When LiOH (001) [P4/nmm]/InGaP2 (001) [P-4m2] [zincblende (100)] is calculated with r2SCAN+rVV10 with HSE06 band edges, the valence band offset of LiOH with respect to InGaP2 is -3.33 eV and the conduction band offset of LiOH with respect to InGaP2 is 1.08 eV.
We ran r2SCAN+rVV10 with HSE06 band edges on SrZnO2 (100) [Pnma]/SiO2 (110) [I-42d] and found that its valence band offset of SrZnO2 with respect to SiO2 is 4.24 eV and its conduction band offset of SrZnO2 with respect to SiO2 is 0.270 eV.
When KYS2 (10-11) [R-3m]/CuGaS2 (110) [I-42d] is calculated with r2SCAN+rVV10 with HSE06 band edges, the valence band offset of KYS2 with respect to CuGaS2 is -0.468 eV and the conduction band offset of KYS2 with respect to CuGaS2 is 0.600 eV.
When GeSe (001) [Pnma]/AgTcO4 (001) [I41/a] is calculated with r2SCAN+rVV10 with HSE06 band edges, the valence band offset of GeSe with respect to AgTcO4 is 2.22 eV and the conduction band offset of GeSe with respect to AgTcO4 is 1.03 eV.
When P63/mmc ScAl3C3(0001) on P-3m1 CaZn2P2(0001) is calculated with r2SCAN+rVV10 with HSE06 band edges, the valence band offset of ScAl3C3 with respect to CaZn2P2 is 0.0693 eV and the conduction band offset of ScAl3C3 with respect to CaZn2P2 is -0.697 eV.
We ran r2SCAN+rVV10 with HSE06 band edges on Ga2O3 (0001) [R-3c]/AlSb (111)A [F-43m], coincidence cell 2 and found that its valence band offset of Ga2O3 with respect to AlSb is -3.76 eV and its conduction band offset of Ga2O3 with respect to AlSb is -0.680 eV.
We ran r2SCAN+rVV10 with HSE06 band edges on LaGaO3 (100) [Pnma]/AgCl (110) [Fm-3m] and found that its valence band offset of LaGaO3 with respect to AgCl is -0.523 eV and its conduction band offset of LaGaO3 with respect to AgCl is 2.62 eV.
We ran r2SCAN+rVV10 with HSE06 band edges on P-43m Cu3NbSe4(100) on Pm-3m BaSnO3(100) and found that its valence band offset of Cu3NbSe4 with respect to BaSnO3 is 1.09 eV and its conduction band offset of Cu3NbSe4 with respect to BaSnO3 is 0.657 eV.
When HfSiO4 (100) [I41/amd]/InAs (110) [F-43m] is calculated with r2SCAN+rVV10 with HSE06 band edges, the valence band offset of HfSiO4 with respect to InAs is -3.92 eV and the conduction band offset of HfSiO4 with respect to InAs is 3.08 eV.
When Ag3PO4 (100) [P-43n]/SrTiO3 (100) [Pm-3m] is calculated with r2SCAN+rVV10 with HSE06 band edges, the valence band offset of Ag3PO4 with respect to SrTiO3 is 0.803 eV and the conduction band offset of Ag3PO4 with respect to SrTiO3 is -0.764 eV.
We ran r2SCAN+rVV10 with HSE06 band edges on Pna21 ZnSiN2(010) on Cmcm Ta3N5(110) and found that its valence band offset of ZnSiN2 with respect to Ta3N5 is -0.786 eV and its conduction band offset of ZnSiN2 with respect to Ta3N5 is 1.86 eV.
We ran r2SCAN+rVV10 with HSE06 band edges on Li2Te (110) [Fm-3m]/SnO2 (110) [P42/mnm], coincidence cell 4 and found that its valence band offset of Li2Te with respect to SnO2 is 2.43 eV and its conduction band offset of Li2Te with respect to SnO2 is 2.50 eV.